First-principles data

According to r2SCAN+rVV10, K3Au3Sb2 in R-3m has a K_0 of 25 GPa. According to DFT (r2SCAN), nickel palladium platinum germanide (Ni2PdPtGe2) in P4mm, tetragonal has a K_0 of 191 GPa. At the DFT (r2SCAN) level, RuGe4P4 in P1 shows a K_0 of 113 GPa. At the DFT (r2SCAN) level, In in P6_3/mmc, hexagonal shows a K_0 of 42 GPa. In the lab, In (fct, I4/mmm) shows a bulk modulus of 41.1 GPa.